1. 4H-SiC, V_C–As_Si center, 4H polytype, charge +2, spin 1/2, on the hexagonal site of C and the hexagonal site of Si, about C3v symmetry, nucleus: C with 4 Si at 1.84 to 1.91 Å, 4.74 Å from the atom with the most spin, mean of 3 alike: r2SCAN on HSE06 geometries (remark: in a test radical the isotropic part was over 25% off the all-electron value) A_iso(¹³C) 12.7 MHz, anisotropic ¹³C HFC A_aniso (A∥ = A_iso + 2A_aniso) 3.32 MHz
2. cubic diamond (C), C_i–C_i center, charge +1, spin 1/2, about C2h symmetry, nucleus: C with 4 C at 1.48 to 1.55 Å, 2.43 Å from the atom with the most spin, mean of 4 alike: DD-PBE0 on HSE06 geometries A_iso(¹³C) 6.49 MHz, anisotropic ¹³C HFC A_aniso (A∥ = A_iso + 2A_aniso) 1.55 MHz, ∫(ρ↑ − ρ↓) dV over the atom's Voronoi cell 0.009 electrons
3. baddeleyite-type HfO2, C_O–C_O center, charge +1, spin 1/2, on the O site with 3 Hf at a mean 2.08 Å and the O site with 3 Hf at a mean 2.08 Å, about C1 symmetry, nucleus: C with 1 C at 1.30 Å and 3 Hf at 2.22 to 2.67 Å, part of the defect, 1.3 Å from the atom with the most spin: DD-PBE0 on HSE06 geometries A_iso(¹³C) 6.63 MHz, anisotropic ¹³C HFC A_aniso (A∥ = A_iso + 2A_aniso) 24.2 MHz, ∫(ρ↑ − ρ↓) dV over the atom's Voronoi cell 0.261 electrons